Computed values

Within r2SCAN, a C dopant on an As site paired with Li in an interstitial position in zincblende gallium arsenide in F-43m (charge 0, atom: Ga with 1 C at 2.10 Å, 3 As at 2.48 to 2.59 Å and 1 Li at 2.62 Å, 2.1 Å from the defect) is found to have a Bader charge of Ga (ground state) of 0.76 e and a change in the Bader charge of Ga (from the perfect crystal) of 0.09 e. A surface Ga atom (bonded to 5 O, and to O of the adsorbate; 1.8 Å below the adsorbate-free surface's top heavy atom) beside the adsorbed product of the step O-GaMe2* + O3 → O-GaMe(OOOMe)* (earlier: GaMe3 binds at O-H and loses Me as CH4) on β-phase Ga2O3 (010) facet with a hydroxyl layer of 5.8 terminally bound and 5.8 bridge-bonded OH per nm² (coverage 0.73 × 10¹⁴ cm⁻²) was studied in r²SCAN on r²SCAN+rVV10 geometries (remark: the product may have lower forms), where its Bader charge of Ga (ground state) equals 2.00 e and its Bader charge of Ga (with the core hole, counting its charge) equals 2.40 e. Within r²SCAN on r²SCAN+rVV10 geometries, a surface Ga atom (bonded to 3 N, and to 2 F of the adsorbate; level with the adsorbate-free surface's top heavy atom) beside intact adsorbed MoF6 on bare (10-10) face of GaN (coverage 1.01 × 10¹⁴ cm⁻²) is found to have a Bader charge of Ga (ground state) of 1.78 e and a Bader charge of Ga (with the core hole, counting its charge) of 2.09 e. Ga migration by the vacancy mechanism in NbN in P-6m2 (on Nb's site, paired with a vacancy of Nb) was studied in r2SCAN, where its Bader charge of Ga (in the lowest state) equals 1.35 e, its magnetic moment of Ga (in the lowest state) equals 0.03 μB, its relaxation volume (in the lowest state) equals -2.5 Å³ and its shortest Ga-N distance (in the lowest state) equals 1.90 Å. Within r2SCAN, an added Ga atom in HfN (hafnium nitride) in Fm-3m (occupying a N site after displacing its N atom) is found to have a Bader charge of Ga of -1.02 e, a magnetic moment of Ga of 0 μB, a relaxation volume of 24.2 Å³ and a shortest Ga-N distance of 1.84 Å. Ga on Al's site at the intrinsic stacking fault on (111) in AlN in F-43m (charge 0) was studied in r²SCAN (VASP), where its Bader charge of Ga (on the site nearest the fault plane) equals 1.6 e, its shortest Ga-N distance (on the site nearest the fault plane) equals 1.936 Å, its displacement of Ga off its site (on the site nearest the fault plane) equals 0.01 Å, its Bader charge of Ga (far from the fault) equals 1.6 e, its shortest Ga-N distance (far from the fault) equals 1.946 Å and its displacement of Ga off its site (far from the fault) equals 0.00 Å. A surface Ga atom (bonded to 4 O, and to F of the adsorbate; 1.1 Å below the adsorbate-free surface's top heavy atom) beside the adsorbed product of the step O-H* + O-MoF5* → (O)2MoF4* + HF (earlier: MoF6 binds at O-H and loses F as HF) on a-InGaZnO4 with OH coverage of 6.9 nm⁻² (coverage 0.86 × 10¹⁴ cm⁻²) was studied in r²SCAN on r²SCAN+rVV10 geometries (remark: one small patch, and a learned potential made the glass; the surface is metastable, as it has a lower form; the product may have lower forms), where its Bader charge of Ga (ground state) equals 1.96 e and its Bader charge of Ga (with the core hole, counting its charge) equals 2.37 e. Within r²SCAN on r²SCAN+rVV10 geometries, a Ga atom (in C2H6Ga; bonded to 2 C, and to 2 O of the surface) of the adsorbed product of the step O-H* + GaMe3 → O-GaMe2* + CH4 on hydroxyl-terminated monoclinic HfO2 (-111) (terminal OH: 2.3 nm⁻², bridging OH: 2.3 nm⁻², H2O: 2.3 nm⁻²) (coverage 0.76 × 10¹⁴ cm⁻²) (remark: the product may have lower forms) is found to have a Bader charge of Ga (ground state) of 1.51 e, a Bader charge of Ga (with the core hole, counting its charge) of 1.83 e and an adsorbate's gain of Bader electrons with the core hole (which overstates the charge transfer) of 0.24. Antisite In on the As sublattice in CuAu-I ordered As2GaIn in P-4m2 (In and Ga in alternate (001) planes (the real alloy is mostly random), charge +2, atom: Ga with 3 As at 2.43 to 2.49 Å and 1 In at 2.57 Å, 2.6 Å from the defect) was studied in r2SCAN (remark: the ground state's spin is unsure), where its Bader charge of Ga (ground state) equals 0.44 e and its change in the Bader charge of Ga (from the perfect crystal) equals -0.24 e. Within r2SCAN, a Ga dopant on a Si site in RuSi (ruthenium monosilicide) in Pm-3m is found to have a Bader charge of Ga of 0.67 e, a magnetic moment of Ga of 0 μB, a relaxation volume of 1.4 Å³, a shortest Ga-Ru distance of 2.57 Å and a shortest Ga-Si distance of 2.91 Å. Within r2SCAN, a vacancy of Sb in zinc-blende GaSb in F-43m (charge -1, atom: Ga with 3 Sb at 2.71 to 2.96 Å and 1 Ga at 2.84 Å, 2.1 Å from the defect) (remark: metastable, as the same atoms form a lower defect) is found to have a Bader charge of Ga (ground state) of 0.26 e and a change in the Bader charge of Ga (from the perfect crystal) of -0.05 e. Within r2SCAN, vacancy-mediated migration of Ga in AlMo3 in Pm-3n (from substitutional Ga on the Mo sublattice plus an Mo vacancy, the most stable pair having Ga on an Al site) is found to have a Bader charge of Ga (in the lowest state) of -0.49 e, a magnetic moment of Ga (in the lowest state) of 0 μB, a relaxation volume (in the lowest state) of -3.8 Å³, a shortest Ga-Al distance (in the lowest state) of 2.67 Å and a shortest Ga-Mo distance (in the lowest state) of 2.74 Å. Vacancy-mediated migration of Ga in N3Nb4 in I4/mmm (substitutional on the Nb site, paired with V_Nb) was studied in r2SCAN, where its Bader charge of Ga (at the transition state) equals 0.41 e, its magnetic moment of Ga (at the transition state) equals 0 μB, its relaxation volume (at the transition state) equals 0.7 Å³, its shortest Ga-N distance (at the transition state) equals 2.19 Å and its shortest Ga-Nb distance (at the transition state) equals 2.62 Å.